Simulation summary

Formula  System  Functional  Remark  ²⁵Mg nuclear quadrupole coupling constant [MHz]  Spin density integrated over the atom's Voronoi cell [electrons]
MgO  F_O–H_i complex, charge +1, spin 1/2, about C3v symmetry, nucleus: Mg with 1 H at 1.90 Å and 5 O at 1.99 to 2.16 Å, 1.9 Å from the atom with the most spin, mean of 3 alike  r2SCAN on HSE06 geometries  this charge is never the stable one  4.40  0.004